Calculated properties

* hydroxylated monoclinic HfO2(-111), with 2.3 terminal OH and 2.3 bridging OH per nm², after adding 3.1 HF per nm², one impact of a neutral 25 eV Ar atom, θ = 0° from the surface normal, impact parameter b = 0.31 Å (Hf, depth 2.1 Å) and 1.68 Å (O, depth 1.6 Å), T_slab = 0 K, depth = 0 at the topmost host atom, negative above: r2SCAN molecular dynamics (remark: one trajectory, not a mean) change in potential energy ΔU at t = 39.6 fs 4.11 eV, change in potential energy ΔU at t = 48.6 fs 4.77 eV, change in potential energy ΔU at t = 57.6 fs 6.73 eV, change in potential energy ΔU at t = 66.6 fs 8.24 eV, change in potential energy ΔU at t = 75.6 fs 8.19 eV, change in potential energy ΔU at t = 84.6 fs 7.87 eV
* protolytic elimination of HCl from SiHCl2I + HI to form SiHClI2 in the gas phase: PBE0-D3(BJ)//ωB97X-D3(BJ) (remark: the same calculation in ωB97M-V missed its lab check on activation energies) enthalpy of activation at 298 K (singlet pathway, from separated reactants) 141.4 kJ/mol
* 4H-carborundum, Hg dopant on a Si site, 4H polytype, charge -1, spin 1/2, on the hexagonal site of Si, about C1 symmetry, nucleus: Si with 4 C at 1.85 to 1.89 Å, 1.85 Å from the atom with the most spin: HSE (remark: rough, as it's sensitive to the k-mesh; the isotropic part lacks core polarization) weakest principal silicon-29 hyperfine coupling 25.3 MHz, ²⁹Si A-tensor principal component of second-largest magnitude 27.6 MHz, silicon-29 hyperfine interaction along the principal axis of strongest coupling 28.5 MHz
* Si (elemental silicon), complex formed by Se on a lattice site and Bi on a lattice site, charge 0, spin 1/2, about C3v symmetry, nucleus: Si with 4 Si at 2.36 to 2.37 Å, 5.81 Å from the atom with the most spin, mean of 6 alike: HSE (remark: probably depends on the cell's size; the isotropic part lacks core polarization) weakest principal silicon-29 hyperfine coupling -19.8 MHz, ²⁹Si A-tensor principal component of second-largest magnitude -19.9 MHz, silicon-29 hyperfine interaction along the principal axis of strongest coupling -21.2 MHz
* Br-doped 2H-MoTe2 (P63/mmc) with 1.56% of Te sites substituted (4.1×10²⁰ cm⁻³), bulk, neutral dopants in a periodic supercell, pristine r2SCAN+rVV10 lattice constants, 3m site symmetry, SOC neglected: LAK on r2SCAN+rVV10 geometries (remark: not checked against measurements; another form is close in energy, and other methods may prefer it) no. of mobile electrons per dopant atom 1
* gallium zinc oxide (amorphous, 5 Ga per 1 Zn), O atom (neighbours Ga at 1.81 Å (which has 4 O), Ga at 1.96 Å (5 O), Ga at 2.00 Å (5 O)), non-defective cell, melt-quench realization 6, spectrum broadened by 1 eV, photon energies calibrated using the experimental ZnO peak: r2SCAN with a full core hole (remark: not checked against measurements; a learned potential made the glass) X-ray absorption cross-section σ at O K-edge peak 1 of 3 1.32 Mb, cross section at the 2nd of 3 maxima in the O K-edge NEXAFS 0.75 Mb, O K-edge NEXAFS cross section at the 3rd of 3 maxima 0.47 Mb
* an O vacancy near the interface of SiO2 on Si0.75Ge0.25(110) strained to Si, 3.4 Å into the amorphous SiO2 from interface 2, at a site bonded to 2 Si, Fermi level at the VBM of Si0.75Ge0.25, against O2 molecules: r²SCAN (remark: one site in one model; its rebonding leaves an atom further out short of a bond; not checked against measurements) formation energy of the +2 charge state 6.58 eV
* bare W(110), O atom (bonded to H and O, and to W of the surface) of intact adsorbed H2O2, coverage 0.88 per nm²: r2SCAN on r2SCAN+rVV10 geometries (remark: at best metastable, as a reacted form is lower) initial-state Bader charge of O (no core hole) -0.77 e, QTAIM charge of O in the presence of the core hole, including the hole's charge -0.66 e, increase in the adsorbate's Bader electron population with the core hole (an overestimate of the charge transfer) 0.83
* clean GaAs(110) slab, C atom (in C6H14N; bonded to H, N and 2 C; one of 2 alike) of the adsorbed product of the step SiH3(NiPr2) → SiH3* + NiPr2*, coverage 0.74 × 10¹⁴ cm⁻²: HSE06 ΔSCF on r2SCAN+rVV10 geometries (remark: not checked against measurements; the product may have lower forms) core-level C 1s binding-energy shift (relative to C bonded to H, N and 2 C in gaseous SiH3(NiPr2)) -1.62 eV
* amorphous SnO2, reaction Sn-O + H2 → Sn-H + H-O of one molecule with one Sn-O bond, at one typical bond: r2SCAN on r2SCAN+rVV10 geometries (remark: the same calculation in r2SCAN+rVV10 missed its lab check on reaction energies; a learned potential made the glass; the search is unsure in glasses with a metal; reducing the cations instead may be far more favourable; many such bonds gave no path; the attacked bond doesn't fully break) ΔE_r with respect to the isolated gas molecule and the empty glass host (exothermic if < 0) 1.21 eV
* Mo3Si (trimolybdenum silicide) (Pm-3n, cubic), solute Nb atoms, chemical potentials bounded by the elemental phases or spontaneous vacancy formation, competing compounds not considered: PBEsol on r2SCAN geometries (remark: not checked against measurements) activation energy for interstitial diffusion at equilibrium under Mo-rich conditions, referenced to the most stable site 9.23 eV, activation energy for interstitial diffusion at equilibrium under Si-rich conditions, referenced to the most stable site 9.72 eV
* TaB2 (P6/mmm), Zn migration by the interstitial mechanism: RPBE on r2SCAN geometries (remark: not checked against measurements) 3D migration barrier 3.89 eV, highest saddle-point energy along the Zn diffusion path relative to bulk Zn 11.19 eV, energy of the true interstitial relative to the lowest-energy configuration, in which it occupies a host site 3.62 eV, direct interstitial hopping barrier (no intermediate substitutional configuration) 0.27 eV
* Si-rich hydrogenated amorphous silicon nitride (a-SiN:H, 13 at.% H, Si52N56H16 supercell), reaction Si-H + NH3 → Si-NH2 + H2 of one molecule with one Si-H bond, representative Si–H bond (1.49 Å) at an Si with 1 H, 2 N and 1 Si neighbours, the leaving H having 1 Si neighbours: r2SCAN on r2SCAN+rVV10 geometries (remark: the same calculation in r2SCAN+rVV10 missed its lab check on reaction energies; the glass is a bond-switching model) reaction energy ΔE (from the isolated molecule and bare glass, byproduct released as gas, negative if favorable) -0.42 eV
* bare monoclinic ZrO2(-111), band of the antisymmetric Zr-O stretch of O bonded to Hf and three Zr (mixed with the Zr-O stretch of O bonded to Hf and two Zr; one mode per cell) at the reacting site after the step HfCl3* → HfCl2* + Cl* (earlier: HfCl4 dissociates at its bond to Cl), 1.3 nm² cell: GGA-PBEsol (remark: not checked against measurements; the product may have lower forms; less sure, as it couples to atoms that were held; rough, from few k-points) sum of the two in-plane components of the infrared intensity per cell 39 km/mol
* borosilicate glass with an atomic ratio B:Si = 4:15 (modeled as Si30B8O72), reaction B-O + H2 → B-H + H-O of one molecule with one B-O bond, single representative site, bond length 1.36 Å, bond angle 125° at the leaving O, nearest neighbors 3 O for the attacked B and 1 B and 1 Si for the leaving O: rev-vdW-DF2 on r2SCAN+rVV10 geometries (remark: the same calculation in r2SCAN+rVV10 missed its lab check on reaction energies; the glass is a bond-switching model; the attacked bond doesn't fully break) ΔE_r with respect to the isolated gas molecule and the empty glass host (exothermic if < 0) 0.88 eV
* reaction Sc(N(CH3)2)3(g) + SiH4(g) → ScSi(s) + CH3NCH2(g) + 2 HCN(g) + 7/2 H2(g) + 2 CH4(g): ωB97M(2) with measured sublimation enthalpies and rev-vdW-DF2's formation energy of the solid (remark: the same calculation in ωB97M-V missed its lab check) ΔH_r at 298 K 1.62 eV
* gaseous Co(CO)2(NO)(py)⁺, doublet, cation of: dicarbonyl(nitrosyl)(pyridine)cobalt: ωB97X-D3(BJ) shortest centre–ligand Co–C bond distance 1.941 Å, longest Co–C distance from the central atom to a ligand 1.967 Å, shortest centre–ligand Co–N bond distance 1.799 Å, longest Co–N distance from the central atom to a ligand 2.036 Å, bond angle ∠(C–Co–C) 99 degrees, narrowest C–Co–N angle 102 degrees
* gas-phase dissociative ionization e⁻ + BMe2Ph → BMePh + CH3⁺ + 2 e⁻: B2GP-PLYP-D3(BJ)//ωB97X-D3(BJ) (remark: not checked against measurements) minimum energy thermochemically required for the reaction at 0 K 14.10 eV
* Cr/Nb(110) (single adatom): transition-state theory on r2SCAN+rVV10 (remark: this method missed its lab check on barriers) jump rate per path along the easiest diffusion direction at 25 °C 7.1e+08 s⁻¹, jump rate per path along the easiest diffusion direction at 100 °C 3.4e+09 s⁻¹, jump rate per path along the easiest diffusion direction at 250 °C 2e+10 s⁻¹, jump rate per path along the easiest diffusion direction at 400 °C 5.4e+10 s⁻¹
* a-In–Ga–Zn–O with cation ratio In:Ga:Zn = 10:1:1, In atom (bonded to 5 O; to 6 O without the defect; 2.45 Å from the defect) at an O vacancy holding one H (charge +1; as H on metal; the missing O was bonded to 4 In; nearest metals In at 2.1 Å, In at 2.1 Å, In at 2.5 Å, In at 2.9 Å and Zn at 3.7 Å): r²SCAN (remark: not checked against measurements; a learned potential made the glass; without the cell's charged background, about 0.2 eV higher per unit of positive charge; with the core hole its sign may differ) initial-state In 1s core-level shift (CLS) from the mean In binding energy in the defect-free film 0.04 eV, initial-state In 1s core-level binding energy shift relative to the same atom in the defect-free structure 0.38 eV
* protolytic elimination of CH4 from Al(CH3)(NH2)2 + NH3 to form Al(NH2)3 in the gas phase: ωB97M-V//ωB97X-D3(BJ) (remark: this method missed its lab check on activation energies) enthalpy of activation at 298 K (singlet pathway, from separated reactants) 48.8 kJ/mol
* host Al-O bond close to the interface of an amorphous Al2O3 film on amorphous SiO2, 0.6 Å into the amorphous Al2O3 from interface 1, total charge 0, reaction: among the atoms of Al-O + HF, a step that breaks Al-O, Al-O, Al-F and O-H and forms Al-F, Al-F, O-H and O-H: r²SCAN (remark: one path at one site in one model; not checked against measurements) energy change of the reaction (products minus reactants) 0.39 eV
* wurtzite GaN with Mg on 4.17% of the cation sites and Ta on 2.08% of the cation sites, stress-free, one quasi-random Ga45Mg2TaN48 cell: HSE06 on r2SCAN+rVV10 geometries (remark: this method missed its lab check) computed energy gap (counting any defect levels) 3.19 eV
* SiH3* → SiH2* + H* on the Si/Ti-terminated C54-TiSi2(131) surface (lattice parameters a < b < c): rev-vdW-DF2 (remark: not checked against measurements) reaction energy with each species adsorbed separately -0.07 eV
* a shorted capacitor of wurtzite Zn0.67Mg0.33O (0001) between Hf(0001) electrodes, 8 cation planes thick, ordered alloy with zigzag chains of the rarer cation, hcp Hf strained to fit the film, single domain: RPBE on r2SCAN+rVV10 geometries (remark: the same calculation in HSE06 missed its lab check; an interface reacted; a band edge is near the Fermi level in r2SCAN+rVV10, so carriers may spill into the film) electron SBH at the interface on the tail side of the polarization vector -0.51 eV, Schottky barrier for electrons Φ_Bn (P toward the contact) -0.36 eV, hole injection barrier at the electrode from which the polarization points away 2.34 eV, Φ_p (P pointing toward the interface) 2.18 eV
* hydroxylated α-Al2O3(0001) surface (15.3 bridging OH nm⁻²), reaction O-SiMe3* + [AlMe2(OiPr)]2 → O-Al2Me3(OiPr)2* + SiMe4 (inhibitor's displacement; following O-H* + SiMe3(NMe2) → O-SiMe3* + HNMe2; the grafted Si is bonded to one O of the surface), lateral cell area of 1.37 nm²: RPBE//r2SCAN+rVV10 (remark: not checked against measurements) adsorption energy of the reactant before it reacts (negative values mean binding) 0.49 eV, E(separated products) − E(separated reactants) 0.15 eV, E_rxn at the most stable site found (separated products vs. separated reactants) -0.22 eV, energy of reaction from isolated reactants to adsorbed products, before any product desorbs 0.66 eV, desorption energy of the gaseous product -0.51 eV
* Hf2Si2O5N2 (amorphous), reaction Si-O + HBr → Si-Br + H-O of one molecule with one Si-O bond, a single typical 1.67 Å bond between the attacked Si (bound to 2 O, 2 N) and the leaving O (bound to 2 Si, bond angle 129°): r2SCAN+rVV10 (remark: this method missed its lab check on reaction energies; a learned potential made the glass; other bonds change too; the search is unsure in glasses with a metal) ΔG of reaction at 25 °C, 1 bar per gas 1.89 eV, ΔG of reaction at 400 °C, 1 bar per gas 2.51 eV, ΔG of reaction at 900 °C, 1 bar per gas 3.31 eV
* Al2O3 on Ga-terminated GaAs(001), O atom (bonded to 1 Ga at 1.81 Å, 1 Al at 1.83 Å and 1 Mg at 1.94 Å; bonded to the added Mg; 0.3 Å into the amorphous Al2O3 from the interface) at a Ga dangling bond (backed by two As and one O) with Mg in place of the Ga (charge +2; 0.2 Å into the amorphous Al2O3 from the interface) in a stack: HSE (remark: one small model of the interface; includes a wider rearrangement of the stack; atoms move off their sites; the defect has rebonded away from its first site) q_IAO(O) in the ground state -1.00 e
* ZrSi2 (zirconium disilicide) (Cmcm, orthorhombic), Na diffusing by the vacancy mechanism, on Si's site, paired with a Si vacancy, axes c < a < b: r²SCAN (remark: this method missed its lab check) E_a for diffusion at constant c_v 1.29 eV
* amorphous InGaZnO4 with 6.9 OH per nm², band of the bend of OH bonded to two Zn (one mode per cell) at the reacting site before the step O-HfCl3* + H2O → O-HfCl2(OH)* + HCl (earlier: HfCl4 binds at O-H and loses Cl as HCl), 1.2 nm² cell: rev-vdW-DF2 (remark: not checked against measurements; one small patch, and a learned potential made the glass; other bonds also changed, which the equation doesn't show) out-of-plane IR intensity per cell 5.3 km/mol
* reactant complex of the gas-phase reaction HfCpCl3 + Si(OH)(OSiH3)3 → Hf(OH)Cl3 + Si(OSiH3)3(cyclo[CHCHCHCHCH]), singlet; second reactant: a molecular model of a lone silanol; surface modeled: silica: ωB97X-D3(BJ) Si–C separation for the bond created by the reaction 3.98 Å, Si–C Mayer BO (bond made in the reaction) 0.00
* Co at the Σ3 (112)[1-10] symmetric tilt grain boundary in fcc Cu, substituting for Cu, 3.19 solute atoms per nm²: GGA-PBEsol (remark: the solute's site lies off the boundary plane) magnetic moment at the Co solute site 1.29 μB